DFT results

r²SCAN run on TiHfC2 [R-3m] finished: G-modulus = 189 GPa, modulus of elasticity in tension = 452 GPa, negative ratio of transverse to axial strain = 0.20, mass per unit volume = 9.17 g cm⁻³, K = 250 GPa, Ranganathan–Ostoja-Starzewski anisotropy index = 0.00
r2SCAN+rVV10 run on TiGeTe4 [Cmc2_1] finished: G-modulus = 20.5 GPa, modulus of elasticity in tension = 49.9 GPa, negative ratio of transverse to axial strain = 0.22, mass per unit volume = 6.17 g cm⁻³, K = 25.8 GPa, Ranganathan–Ostoja-Starzewski anisotropy index = 1.2